Computed values

crystal, case, functional, remark, "ΔG‡(80 °C, largest rise from reactants or any earlier minimum) [kJ/mol]", log10 of the reaction rate per bond in 1/s from the Eyring equation at 80 °C with 1 M etchant
"the aqueous cleavage of the Si-Si bond of Si(OH)-Si at a corner of a ten-atom cage cut from silicon and capped with H, as on a (111) face (a cluster model of silicon) by HF2⁻", "3 further explicit waters, etchant at 1 mol/L, associative path", ωB97M-V/SMD//B3LYP-D4, this method missed its lab check; the change with temperature is unreliable, 85.3, 0.3